DFT results

With RPBE on r²SCAN+rVV10 geometries, we obtain for a shorted capacitor of tetragonal (P4mm) PbTiO3 (001) between Pt(001) electrodes (17 cation planes thick, ending in PbO, fcc Pt strained to fit the film, abrupt single-domain model, with Ba in place of all the outermost cations at its top interface) (remark: not checked against measurements) an up-polarity energy with respect to down polarity of 0.73 J m⁻².
Calculations on an MFM capacitor at V = 0 (film: Pca21 Hf0.5Zr0.5O2 (001), both electrodes: IrO2 (100) with O termination) (8 cation planes thick, ordered alloy, rutile IrO2 strained to fit the film, abrupt single-domain model, polarization counted from cubic fluorite, with 1 O added for each outermost cation at its top interface) with r²SCAN+rVV10 (remark: not checked against measurements) yield an up-polarity energy with respect to down polarity of -0.92 J m⁻².